Simulation summary

HISS run on monoclinic HfO₂ [P2₁/c, no. 14], interstitial B, net spin 1 μB at charge -2 and 0 μB at charge -3, in a metastable form at charge -3 (remark: one charge is never the lowest (negative U); the host also self-traps holes; such values missed their lab check) finished: Eem^vert (h⁺ capture, initial q = -3) = 4.45 eV